| Compound | Space group | System | Functional | Remark | Result |
|---|---|---|---|---|---|
| rhombohedral In3Ga2Bi5 | R3m, No. 160 | on the lattice of In3Ga2Sb5 | HSE06 | - | density of states within about 0.2 eV of the Fermi level 0.034 states/eV per atom |
| trigonal TiNb2Mo2N5 | P3m1, No. 156 | - | r2SCAN+SOC | - | density of states within about 0.2 eV of the Fermi level 0.343 states/eV per atom |
| tetragonal Ru2Ni2GeSi | P4mm, No. 99 | - | r²SCAN | - | density of states within about 0.2 eV of the Fermi level 0.504 states/eV per atom; spin polarisation near the Fermi level -40.74 %; largest spin moment on one atom 1.165 μB; Drude plasma energy (mean over directions) 3.168 eV; Drude plasma energy (in the basal plane) 3.246 eV; Drude plasma energy (along c) 3.007 eV |
| rhombohedral Lu2In2S | R-3m, No. 166 | - | vdW-DF2 | - | density of states within about 0.2 eV of the Fermi level 0.601 states/eV per atom |
| orthorhombic Cd2Ag3 | Immm, No. 71 | -3% uniaxial strain along [001] | vdW-DF3-opt1 | - | density of states within about 0.2 eV of the Fermi level 0.280 states/eV per atom |
| SnTe3 | P4/mmm | - | HSE06 | doubtful: the k-mesh, or the interpolation on it, may be too coarse | density of states within about 0.2 eV of the Fermi level 0.376 states/eV per atom; mean Fermi velocity 12.89 10⁵ m/s |
| Ta2C | R-3m | on the lattice of Zr2C | HSEsol | - | density of states within about 0.2 eV of the Fermi level 0.396 states/eV per atom; mean Fermi velocity 3.279 10⁵ m/s |
| rhombohedral Ag2InSnSb2 | R3m, No. 160 | - | PBEsol | - | density of states within about 0.2 eV of the Fermi level 0.429 states/eV per atom; shear modulus (Hill average) 7.73 GPa; Young's modulus (Hill average) 22.31 GPa; elastic constant C11 80.40 GPa; elastic constant C12 62.12 GPa; elastic constant C13 62.89 GPa |